Crystal & Space group & Theory & Result \\
\hline
Hf$_3$P$_2$Zr$_2$ & C2/m & r²SCAN & C$_{44}$ 101 GPa; C$_{55}$ 64.2 GPa; C$_{66}$ 74.5 GPa; C$_{15}$ -7.0 GPa; C$_{25}$ 3.8 GPa; C$_{35}$ 4.8 GPa \\
FeSeTe & P2/m & r²SCAN & C$_{46}$ 8.2 GPa \\
In$_3$Te$_4$ & R-3m & r2SCAN+rVV10 & C$_{11}$ 76.7 GPa; C$_{12}$ 29.3 GPa; C$_{13}$ 19.3 GPa; C$_{33}$ 38.3 GPa; C$_{44}$ 12.0 GPa; C$_{14}$ 1.5 GPa \\
AlAs$_2$NaO$_7$ & P2$_1$/c & r²SCAN & C$_{11}$ 140 GPa; C$_{12}$ 62.2 GPa; C$_{13}$ 54.9 GPa; C$_{22}$ 138 GPa; C$_{23}$ 75.6 GPa; C$_{33}$ 222 GPa \\
AlO$_4$V & Cmcm & r²SCAN & C$_{44}$ 93.7 GPa; C$_{55}$ 65.3 GPa; C$_{66}$ 71.4 GPa \\
DyNiC$_{2}$ & Amm2, No. 38 & r²SCAN & C$_{11}$ 229 GPa; C$_{12}$ 70.9 GPa; C$_{13}$ 84.2 GPa; C$_{22}$ 407 GPa; C$_{23}$ 165 GPa; C$_{33}$ 346 GPa \\
AlCo$_2$Si & Fm-3m & r²SCAN & C$_{11}$ 348 GPa; C$_{12}$ 159 GPa; C$_{44}$ 146 GPa \\
Ni$_2$O$_8$P$_2$Sr & P-1 & r2SCAN+U & C$_{44}$ 59.0 GPa; C$_{55}$ 50.5 GPa; C$_{66}$ 56.6 GPa; C$_{14}$ 14.7 GPa; C$_{15}$ 18.7 GPa; C$_{16}$ 6.9 GPa \\
CGe$_6$Ta$_{10}$ & P-31m & r²SCAN & C$_{11}$ 387 GPa; C$_{12}$ 159 GPa; C$_{13}$ 123 GPa; C$_{33}$ 391 GPa; C$_{44}$ 102 GPa; C$_{15}$ 10.3 GPa \\
Nb5In2 & C2/m & r²SCAN & C$_{11}$ 207 GPa; C$_{12}$ 119 GPa; C$_{13}$ 114 GPa; C$_{22}$ 198 GPa; C$_{23}$ 144 GPa; C$_{33}$ 204 GPa \\
Br$_2$CaO$_2$Pb$_2$ & C2/m & r2SCAN+rVV10 & C$_{46}$ -2.0 GPa \\
BaF$_8$Sn$_2$V & P-1 & r2SCAN+U & C$_{44}$ 16.8 GPa; C$_{55}$ 19.0 GPa; C$_{66}$ 34.4 GPa; C$_{14}$ -3.6 GPa; C$_{15}$ -1.0 GPa; C$_{16}$ -2.6 GPa \\